PBE run on trigonal ordered Cd0.5Zn0.5O in P3m1 (remark: doubtful: it includes the strain energy of another functional's geometry) finished: enthalpy of formation = -1.2 eV per atom
PET-OMat-S (machine-learned potential) run on orthorhombic ordered In0.75Ga0.25As in Amm2 finished: enthalpy of formation = -0.2 eV per atom
PBEsol run on L12 ZnPt3 finished: enthalpy of formation = -0.3 eV per atom
PBE+U run on hexagonal Gd3ZrBi5 in P63/mcm finished: enthalpy of formation = -0.7 eV per atom
PET-OMat-S (machine-learned potential) run on Nb3Si3C5 in Cm finished: enthalpy of formation = 0.1 eV per atom
PBEsol run on rhombohedral SnBeSe2 in R-3m finished: enthalpy of formation = -0.3 eV per atom
TPSS run on CsRbAgSbCl6 in F-43m finished: enthalpy of formation = -1.3 eV per atom
PBEsol run on AuCd-type MoPt finished: enthalpy of formation = -0.4 eV per atom
PBE run on CsPbIBr2 in P4/mmm finished: enthalpy of formation = -1.3 eV per atom
PBE run on NaPt3C in P6/mmm finished: enthalpy of formation = 0.0 eV per atom
PBEsol run on trigonal SnZrMoSe6 in P3m1 (remark: doubtful: it includes the strain energy of another functional's geometry) finished: enthalpy of formation = -0.6 eV per atom
PBE run on tetragonal KZn2Ga2 in P4/nmm finished: enthalpy of formation = 0.0 eV per atom
PET-MAD-S 1.6 (machine-learned potential) run on C11b NbSi2 in I4/mmm finished: enthalpy of formation = -0.4 eV per atom; vs experiment: NbSi2 (P6222): formation enthalpy = -138 kJ/mol (298 K)
PBE run on monoclinic Pt3NiGeSi3 in Pm (remark: doubtful: it includes the strain energy of another functional's geometry) finished: enthalpy of formation = -0.6 eV per atom
PW91 run on hexagonal HgNb2 in P63/mmc finished: enthalpy of formation = 0.3 eV per atom
LDA run on hexagonal Nb5C6 in P63/mcm (remark: doubtful: it includes the strain energy of another functional's geometry) finished: enthalpy of formation = -0.1 eV per atom